First-principles data

Within r2SCAN, interstitial Zn near the a-HfO2/a-In3GaZn2O8 interface (7.0 Å into the amorphous In3GaZn2O8 from interface 2, bonded to 4 O at charge +2, Fermi level at the VBM of amorphous In3GaZn2O8, against hcp Zn) (remark: one site in one model; not checked against measurements) is found to have a formation energy of the defect with charge q = +2 of -3.19 eV.